DFT results

tetragonal SrCuO2, +1.5% uniaxial strain along [001] by rMS-RPBEl → DOS within ~0.2 eV of EF 0.177 states/eV per atom, mean carrier speed at the Fermi energy 6.898 10⁵ m/s, E_strain 1.323 meV per atom, uniaxial stress (tension positive) 2.278 GPa
MnFeCo2Ni in Fmm2 by r2SCAN → DOS within ~0.2 eV of EF 0.890 states/eV per atom, spin polarization near the Fermi level -37.32 %, largest local magnetic moment (spin contribution) 2.746 μ_B
ruthenium triiodide (RuI3) in P-31m by LDA → DOS within ~0.2 eV of EF 1.136 states/eV per atom, largest local magnetic moment (spin contribution) 0.000 μ_B
Ba2WInO6 in Fm-3m by PBEsol → DOS within ~0.2 eV of EF 0.760 states/eV per atom, GH 75.42 GPa, Young's modulus (Voigt–Reuss–Hill average) 195.5 GPa, c11 275.2 GPa, c12 102.4 GPa, c44 68.86 GPa